PBEsol predicts that CsF6RbSn (P3m1) has a wavenumber of the lowest-lying optical phonon at the Brillouin zone centre (negative if imaginary) of 46.17 1/cm.
PBEsol predicts that ordered Cd0.2Zn0.8Te (R3m) has a wavenumber of the lowest-lying optical phonon at the Brillouin zone centre (negative if imaginary) of 22.16 1/cm.
PET-OMAD-S (machine-learned potential) gives C2SiZr (P6_3mc) a wavenumber of the lowest-lying optical phonon at the Brillouin zone centre (negative if imaginary) of 55.54 1/cm.
MACE-MPA-0 (machine-learned potential) predicts that TiWO5 (Pmn21) has a wavenumber of the lowest-lying optical phonon at the Brillouin zone centre (negative if imaginary) of 35.96 1/cm.
PET-OMat-S+D3(BJ) (machine-learned potential) predicts that AlB2GaN4 (Cm) has a wavenumber of the lowest-lying optical phonon at the Brillouin zone centre (negative if imaginary) of 188.5 1/cm.
SevenNet-l3i5+D3(BJ) (machine-learned potential) gives In5GaSe6 (Cm) a wavenumber of the lowest-lying optical phonon at the Brillouin zone centre (negative if imaginary) of 30.28 1/cm.
MACE-MPA-0 (machine-learned potential) predicts that PtPdGeSi (Pmn21) has a wavenumber of the lowest-lying optical phonon at the Brillouin zone centre (negative if imaginary) of 52.81 1/cm.
SevenNet-l3i5+D3(BJ) (machine-learned potential) predicts that CdCl6Ge (R3) has a wavenumber of the lowest-lying optical phonon at the Brillouin zone centre (negative if imaginary) of 48.16 1/cm.
MACE-MPA-0 (machine-learned potential) gives CoHfNiSi2 (C2/m) a wavenumber of the lowest-lying optical phonon at the Brillouin zone centre (negative if imaginary) of 68.92 1/cm.
SevenNet-l3i5 (machine-learned potential) predicts that CoGeRuSi (P2_1) has a wavenumber of the lowest-lying optical phonon at the Brillouin zone centre (negative if imaginary) of 102.9 1/cm.
PET-OMAD-S (machine-learned potential) gives ordered HgS0.5Se0.5 (P3m1) a wavenumber of the lowest-lying optical phonon at the Brillouin zone centre (negative if imaginary) of 20.20 1/cm.
LDA gives CMoNZr (P3m1) a wavenumber of the lowest-lying optical phonon at the Brillouin zone centre (negative if imaginary) of 160.6 1/cm.
PET-MAD-S 1.6 (machine-learned potential) predicts that GeSi3TiZr (C2) has a wavenumber of the lowest-lying optical phonon at the Brillouin zone centre (negative if imaginary) of 114.5 1/cm.
PBEsol gives In3PSb2 (Imm2) a wavenumber of the lowest-lying optical phonon at the Brillouin zone centre (negative if imaginary) of 39.85 1/cm.
PET-OMat-S (machine-learned potential) gives CoGeNiSi (Pmm2) (remark: doubtful: it relaxed to a cell whose proportions differ from the given one's by over 8%) a wavenumber of the lowest-lying optical phonon at the Brillouin zone centre (negative if imaginary) of 143.1 1/cm.
PET-OMat-S+D3(BJ) (machine-learned potential) gives BiSbTe3 (P2/m) a wavenumber of the lowest-lying optical phonon at the Brillouin zone centre (negative if imaginary) of 37.31 1/cm.
PET-OMAD-S+D3(BJ) (machine-learned potential) predicts that ordered InSe0.5S0.5 (R3m) has a wavenumber of the lowest-lying optical phonon at the Brillouin zone centre (negative if imaginary) of 39.92 1/cm.
LDA predicts that CdHgSSe (P3m1) has a wavenumber of the lowest-lying optical phonon at the Brillouin zone centre (negative if imaginary) of 27.59 1/cm.
PBEsol gives IrRuSnZn (P4mm) a wavenumber of the lowest-lying optical phonon at the Brillouin zone centre (negative if imaginary) of 94.14 1/cm.
MACE-MPA-0 (machine-learned potential) predicts that Ge2Si2TaTi (F222) has a wavenumber of the lowest-lying optical phonon at the Brillouin zone centre (negative if imaginary) of 119.8 1/cm.
PBE gives BiSb3Se3Te3 (Cm) a wavenumber of the lowest-lying optical phonon at the Brillouin zone centre (negative if imaginary) of 30.56 1/cm.
MACE-MPA-0 (machine-learned potential) predicts that Cu2MoTi (Pmn2_1) has a wavenumber of the lowest-lying optical phonon at the Brillouin zone centre (negative if imaginary) of 54.35 1/cm.
SevenNet-l3i5 (machine-learned potential) predicts that As2BaCa2 (Cmc2_1) has a wavenumber of the lowest-lying optical phonon at the Brillouin zone centre (negative if imaginary) of 42.79 1/cm.
PET-OMat-S (machine-learned potential) predicts that Ge3PdPt5 (Amm2) has a wavenumber of the lowest-lying optical phonon at the Brillouin zone centre (negative if imaginary) of 41.85 1/cm.